DFT results

Within PET-MAD-S 1.6 (machine-learned potential), LiCdH2 (P4/mmm) (pressure: 10 GPa) is found to have a volume of 10.0 Å3/atom.

Within LDA (VWN), rutile GeO2 (P42/mnm) is found to have a computed lowest direct bandgap of 1.829 eV. As measured, GeO2 (P42/mnm) has a band gap of 4.68 eV (rutile).

Within SevenNet-l3i5+D3(BJ) (machine-learned potential), NaSbSe2 (R-3m) is found to have a K0 of 41 GPa.

Within r²SCAN, ordered Ni2Ge0.5Sn0.5 (P-6m2) is found to have a mass density of 9.343 g/cm3, a ⟨dNN⟩ of 2.420 Å, a lattice parameter along the a axis of 4.127 Å, a lattice constant c of 5.136 Å and a Sn-site bond length averaged over the 11 nearest neighbours of 2.602 Å.

InScN2 (P4/mmm) was studied in PW91, where its volume equals 12.2 Å3/atom.

BaAl2ZrSe6 (I-42m) was studied in SevenNet-0 (machine-learned potential), where its formation energy per atom equals -1.01 eV atom⁻¹.

Within r²SCAN, KSn2Cl5 (I4/mcm) (pressure: 2 GPa) is found to have a lowest ω_opt(Γ) (< 0 if imaginary) of 44.16 cm^-1, a mean electronic dielectric constant ε∞ of 4.290, a long-wavelength index of refraction (isotropic average) of 2.071 and a double refraction (ne − no) of -0.277.

Within LDA, an atomically thin sheet of ordered InSe0.5S0.5 (remark: doubtful) is found to have a conduction band minimum below the vacuum level of 4.72 eV.

Cr3RuCN3 (P3m1) (in the Mo3RuCN3 lattice) was studied in PBEsol, where its net spin moment equals 0.36 Bohr magnetons per atom.

In3AsSb2 (I-4m2) ((001) biaxial strain, ε∥ = +2.25%, ε⊥ = 0) was studied in PET-MAD-S 1.6 (machine-learned potential), where its energy relative to the unstrained structure equals 10.35 meV per atom and its direction-averaged in-plane stress σip (positive for tension) equals 2.156 GPa.

Cs3TaO8 (I-42m) was studied in r²SCAN, where its conduction-band effective mass equals 1.17 m_0.

SrAl2ZrO6 (R32) was studied in rigid-ion Morse (force field) (remark: without LO-TO splitting), where its highest Γ-point phonon frequency equals 903 cm^-1.

layered LiNiO2 (R-3m) (+2.4% biaxial strain in the (0001) plane) was studied in SevenNet-0 (machine-learned potential), where its volume equals 9.0 Å3/atom.

TiTaC (R3m) was studied in MS2, where its DOS within ~0.2 eV of EF equals 0.650 states/eV per atom and its ⟨vF⟩ equals 3.714 10⁵ m/s.

Within r²SCAN, Na2Si2O5 (Ccc2) (under biaxial strain of -0.5% in the (001) plane) (remark: doubtful) is found to have a hole effective mass (harmonic mean over directions) of 3.943 m_0.

Within WC, ordered Ge0.5Si0.5P (Cm) (under biaxial strain of +4.5% in the (010) plane) is found to have a DOS within ~0.2 eV of EF of 0.214 states/eV per atom and a ⟨vF⟩ of 11.91 10⁵ m/s.